[LDA on r2SCAN+rVV10 geometries] unsupported (011) nanosheet comprising 8 cationic layers of orthorhombic Pca21-Hf₀.₅Zr₀.₅O₂, polarization along the c axis, alternating Hf/Zr layers, coverage of 5 H₂O per 37 Å² on each surface (remark: the same calculation in r2SCAN+rVV10 missed its lab check; includes the effect of the field from its faces' net charge; rough, as the bare film leaves this phase): adsorption energy per H₂O relative to the bare film (negative if favorable) = -1.336 eV
[PBEsol on r2SCAN+rVV10 geometries] unsupported (011) nanosheet comprising 8 cationic layers of orthorhombic Pca21-HfO₂, polarization along c, 1 OH⁻ adsorbed on the positive surface and 1 H⁺ on the negative surface per 37 Å² cell (remark: not checked against measurements; rough, as the bare film leaves this phase): H₂O adsorption energy per pair of charges placed on the faces, relative to the clean slab (negative if exothermic) = -0.992 eV
[LDA on r2SCAN+rVV10 geometries] unsupported (011) nanosheet comprising 8 cationic layers of orthorhombic Pca21-ZrO₂, polar c axis, 1×2 supercell, 3 F⁻ adsorbed on the positive surface and as many O replaced by F on the negative surface per 76 Å² cell (remark: not checked against measurements; includes the effect of the field from its faces' net charge; it may have no barrier to the lower form; rough, as the bare film leaves this phase; only metastable): ΔE per added surface charge pair vs. the bare slab (HF consumed, H₂O released, ΔE < 0 is favorable) = -2.126 eV